Calculated properties

According to r²SCAN, ordered Sc<sub>0.25</sub>Ga<sub>0.75</sub>N [Cm] has a lowest antisite pair formation energy of -0.42 eV.

At the r2SCAN+rVV10 level, ScInTe3 [Cmc21] shows a lowest antisite pair formation energy of 1.01 eV.

At the r²SCAN level, Nb<sub>5</sub>Bi [Cmmm] shows a lowest antisite pair formation energy of 0.49 eV.

At the r²SCAN level, CoZn<sub>3</sub> [I4/mmm] shows a lowest antisite pair formation energy of 0.58 eV.

According to PBEsol, Hf<sub>2</sub>MoTl [P4/mmm] (elements: metals) has a lowest antisite pair formation energy of 1.41 eV.

According to r²SCAN, MoIr2 [Pnma] has a lowest antisite pair formation energy of 1.18 eV.

At the r²SCAN level, Mn<sub>6</sub>Rh<sub>5</sub>Al [Cmmm] shows a lowest antisite pair formation energy of 0.06 eV.

At the r²SCAN level, Ni<sub>2</sub>FeSe<sub>4</sub> [C2/m] shows a lowest antisite pair formation energy of 0.50 eV.

At the r²SCAN level, Tm<sub>5</sub>Ni<sub>2</sub>Bi [I4/mcm] shows a lowest antisite pair formation energy of 1.18 eV.

At the r²SCAN level, Fe<sub>3</sub>Pt<sub>4</sub>Ga [P4/mmm] (elements: metals) shows a lowest antisite pair formation energy of -0.35 eV.

According to r²SCAN, normal spinel magnesium orthotitanate [Fd-3m] has a lowest antisite pair formation energy of 1.85 eV.

At the r²SCAN level, ScV<sub>3</sub>O<sub>9</sub> [C2/c] shows a lowest antisite pair formation energy of 2.48 eV.

At the r²SCAN level, Fe<sub>3</sub>GaAl<sub>2</sub> [P6<sub>3</sub>/mmc] shows a lowest antisite pair formation energy of 0.39 eV.

According to r²SCAN, Mn6AlSi [P4/mmm] has a lowest antisite pair formation energy of 0.13 eV.

At the r²SCAN level, Ti<sub>2</sub>GeN [P6<sub>3</sub>/mmc] shows a lowest antisite pair formation energy of 4.78 eV.

At the r²SCAN level, Y<sub>12</sub>Co<sub>6</sub>Si [Im-3] (remark: another defect is cheaper) shows a lowest antisite pair formation energy of 1.36 eV.